First-principles data

When the (110) facet of CaMgAgGa (space group F-43m, No. 216) (9.8 Å thin film) is calculated with HSEsol (remark: doubtful), the DOS within ~0.2 eV of E_F is 0.308 states/eV per atom.

We ran optB88-vdW on the (001) facet of La2IrRhB2N2 (space group P-4m2, No. 115) (7.5 Å thin film) and found that its DOS within ~0.2 eV of E_F is 0.304 states/eV per atom.

We ran TM on the (110) facet of NiAgAl2 (space group P4/mmm, No. 123) (6.1 Å thin film) (remark: doubtful) and found that its DOS within ~0.2 eV of E_F is 0.242 states/eV per atom.

We ran LDA on the (010) facet of In4GaTe3Se2 (space group R3m, No. 160) (4.2 Å thin film) (remark: doubtful) and found that its DOS within ~0.2 eV of E_F is 0.062 states/eV per atom.

We ran r2SCAN+SOC on the (11-20) facet of HfZrCN (space group P3m1, No. 156) (8.0 Å thin film) and found that its DOS within ~0.2 eV of E_F is 0.335 states/eV per atom.

When a (001) slab of ScTiSi (thickness: approx. 7 Å, indexing: ordered cell, substitution: Zr for outermost Sc) is calculated with r2SCAN (remark: doubtful), the DOS within ~0.2 eV of E_F is 1.094 states/eV per atom.

When NbCuTe2 (space group P21/m) is calculated with HSE06, the DOS within ~0.2 eV of E_F is 0.247 states/eV per atom.

When the (001) facet of CaNi4Si6 (space group I-42m, No. 121) (8.4 Å thin film) is calculated with PBEsol (remark: doubtful), the DOS within ~0.2 eV of E_F is 0.444 states/eV per atom.